crystal & symmetry & case & theory & remark & surface energy σ [J/m²] & measured \\
\hline
SnTiS₄ & No. 14 & (0 0 1) surface, film thickness 6.1 Å & PET-OMAD-S (machine-learned potential) & - & -0.08 & - \\
strontium iron niobate (Sr₂FeNbO₆) & No. 14 & (0 1 0) surface, film thickness 11.1 Å & PET-OMat-S (machine-learned potential) & not the ground state; doubtful & 1.05 & - \\
Cd₂MgS₃ & No. 164 & (101̄0) surface, film thickness 13.1 Å & HSE06 hybrid DFT & - & 0.91 & - \\
Cu₂Ag₅ & No. 12 & (1 0 0) surface, film thickness 4.7 Å & PET-OMAD-S (machine-learned potential) & - & 1.28 & - \\
PtFe₄ & No. 87 & (1 1 0) surface, film thickness 4.6 Å & MACE-MPA-0 (machine-learned potential) & - & 2.53 & - \\
CmCl₃ & No. 176 & (101̄0) surface, film thickness 6.4 Å & HSE12 & doubtful: it includes the strain energy of another functional's geometry & 0.08 & - \\
NiIr₂ & No. 139 & (0 0 1) surface, film thickness 16.2 Å & r2SCAN meta-GGA & - & 3.19 & - \\
Sr₅N₂Se₂ & No. 12 & (1 0 0) surface, film thickness 11.5 Å & r2SCAN meta-GGA & - & 0.42 & - \\
InZnZr₂ & No. 47 & (1 1 0) surface, film thickness 5.0 Å & WC & - & 1.71 & - \\
ordered ZnS₀.₄Te₀.₆ & No. 119 & (1 0 0) surface, film thickness 8.2 Å & r2SCAN meta-GGA & - & 0.34 & - \\
AlNiCa & No. 57 & (0 1 0) surface, film thickness 11.2 Å & r2SCAN meta-GGA & - & 1.46 & - \\
Ti₂Zr₂Hf₃N₇ & No. 12 & (0 0 1) surface, film thickness 13.9 Å & r2SCAN meta-GGA & - & 2.35 & - \\
Al₂Ni₂Ru₃Ti₃ & No. 38 & (0 1 0) surface, film thickness 4.1 Å & HSEsol & doubtful: it includes the strain energy of another functional's geometry & 2.48 & - \\
Zn₃Zr₂ & No. 63 & (0 0 1) surface, film thickness 6.3 Å & HSE06 hybrid DFT & doubtful: it includes the strain energy of another functional's geometry & 1.67 & - \\
ZnCu₂Y & No. 62 & (1 0 0) surface, film thickness 3.4 Å & GGA-PBEsol & - & 1.50 & - \\
SnLiAs & No. 166 & (101̄1) surface, film thickness 3.6 Å & GAM & - & 0.24 & - \\
Ti5Au2Al & I4/mmm & (100) surface, 6.0 Å film & EAM (force field) & - & 1.17 & - \\
RhFeBaAs₂ & No. 119 & (1 0 0) surface, film thickness 6.0 Å & r2SCAN meta-GGA & - & 0.85 & - \\
Ag4Cu & Pmmm & (110) surface, 6.8 Å film & GGA-PBEsol & - & 1.07 & - \\
fcc silver & - & (3 1 1) surface, film thickness 7.3 Å & PBEsol+D3(BJ) & doubtful: it includes the strain energy of another functional's geometry & 1.79 & Ag (Fm-3m): mean surface energy = 1.14 J/m² (crystal-vapor) \\
Zn₂CdO₃ & No. 119 & (1 0 0) surface, film thickness 9.9 Å & WC & doubtful: it includes the strain energy of another functional's geometry & 1.14 & - \\
tellurium (Te) & No. 221 & (0 0 1) surface, film thickness 13.0 Å & r²SCAN+SOC & doubtful: it includes the strain energy of another functional's geometry & 0.16 & - \\
InPdTi & No. 194 & (101̄0) surface, film thickness 12.0 Å & GGA-PBEsol & - & 1.82 & - \\
SnYCsCl₆ & No. 149 & (112̄0) surface, film thickness 7.2 Å & HSE12s & doubtful: it includes the strain energy of another functional's geometry & 0.13 & - \\